{"compound": "intermetallic YGa₂", "space_group": "No. 191", "system": "at p = 1 GPa", "method": "r2SCAN meta-GGA", "resistivity–mean free path product in the basal plane [10⁻¹⁶ Ω m²]": 14.22, "ρλ along the c-axis [10⁻¹⁶ Ω m²]": 18.42}